{"formula": "SeO2", "sg": "P4_2/mbc", "case": "at p = 1.5 GPa", "xc": "HSE06+D3(BJ)", "calculated direct band gap [eV]": 5.247, "50th-percentile optical transition energy [eV]": 8.568}
{"formula": "WTi2Mo2C5", "sg": "R3m", "case": "(0001) plane strained biaxially by -3.6%", "xc": "MS0", "N(E) within ~0.2 eV of EF [states/eV per atom]": 0.396}